DFT results

crystal	system	theory	remark	segregation energy from an interstitial site in bulk CoSi2 (negative if bound) (mean per solute atom) [eV]
S at the asymmetric 61.9° grain boundary (1 -5 5)/(-7 -1 1) (Σ17) in fluorite CoSi2	lowest arrangement found, 3.96 solute atoms per nm²	PBEsol	not checked against measurements; the solute changed the boundary's structure; counted from an added atom in the bulk, though it's lower there on a host's site	-1.17